- α-cristobalite SiO2(101) with 4.9 single silanols per nm², band of the symmetric C-H stretch of CH3 bonded to Si (3 modes per cell) at the reacting site before the step O-SiMe3* + ZrCp(NMe2)3 → O-Zr(C5H5)(NMe2)2* + SiMe3(NMe2) (earlier: SiMe3(NMe2) binds at O-H and loses NMe2 as HNMe2), 1.6 nm² cell: DFT (PBEsol) (remark: not checked against measurements) IR intensity per cell with the field normal to the surface 1.6 km/mol